| compound | space group | case | method | remark | result |
|---|---|---|---|---|---|
| VSi2 | P6222 | free-standing 0.42 nm thick (0001) film, 2 atomic layers | r2SCAN | magnetic here, unlike the bulk, perhaps spuriously | density of states at the Fermi level 0.143 states/(eV atom) |
| copper dialuminide | I4/mcm | unsupported 0.57-nm-thick nanosheet with (110) faces, made, 5 atomic planes, both surfaces truncated at the Al plane 1.35 Å above the next Al plane, ordered array of 4.9 N adatoms per nm² on the upper surface | r2SCAN | - | density of states at the Fermi level (per atom of the conductor) 0.545 states/(eV atom) |
| AuAl | P21/m | atomic site-swapping disorder, S_LRO = 0.76, versus 1 for the ordered crystal and 0 for random site occupancy | PBEsol | the perfect host distorts too; a cell changed shape, which a film might not allow | density of states at the Fermi level 0.24 states/(eV atom); energy above the perfect crystal 0.087 eV/atom |
| ditungsten nitride | I41/amd | Al randomly substituted for W, 9% of W sites, equivalent to 6.2 per 100 total lattice sites | r2SCAN on PBEsol geometries | - | density of states at the Fermi level 0.43 states/(eV atom) |
| trichromium silicide | Pm-3n | Si randomly substituted for Cr, 8% of Cr sites, equivalent to 6.2 per 100 total lattice sites | r2SCAN on PBEsol geometries | - | density of states at the Fermi level 0.68 states/(eV atom) |
| IrAl | Pm-3m | randomly located aluminum vacancy defects (V_Al), 12% of Al sites, equivalent to 6.1 per 100 total lattice sites | r2SCAN on PBEsol geometries | - | density of states at the Fermi level 0.22 states/(eV atom) |
| tantalum(III) nitride | Fm-3m | Cl randomly substituted for N, 12% of N sites, equivalent to 5.8 per 100 total lattice sites | PBEsol | the perfect host distorts too; the lattice partly rebuilt itself on relaxing; a cell changed shape, which a film might not allow | density of states at the Fermi level 0.31 states/(eV atom) |
| NiAl | Pm-3m | free-standing 0.74 nm thick (111) film, 9 atomic layers, both faces Al-terminated, with 7.1 N atoms/nm² adsorbed in an ordered layer on the top face | PBEsol on rescaled r2SCAN geometries | - | density of states at the Fermi level (per atom of the conductor) 0.774 states/(eV atom) |
| rhodium monosilicide | P213 | unsupported nanowire of diameter 1.06 nm with its axis along [100], made, 32-atom Rh16Si16 repeat unit | PBEsol + non-self-consistent spin-orbit coupling on rescaled r2SCAN geometries | - | density of states at the Fermi level 0.320 states/(eV atom) |
| gold dialuminide | Fm-3m | randomly located gold vacancy defects (V_Au), 17% of Au sites, equivalent to 5.8 per 100 total lattice sites | LDA on PBEsol geometries | many defects may have changed form on relaxing | density of states at the Fermi level 0.31 states/(eV atom) |
| niobium trialuminide | I4/mmm | randomly located niobium vacancy defects (V_Nb), tetragonal D022, Nb-site defect fraction 25%, equivalent to 6.2 in every 100 lattice sites | PBEsol | - | density of states at the Fermi level 0.27 states/(eV atom) |
| titanium disilicide | Fddd | C randomly substituted for Si, 4% of Si sites, equivalent to 2.9 per 100 total lattice sites | PBEsol | - | density of states at the Fermi level 0.38 states/(eV atom) |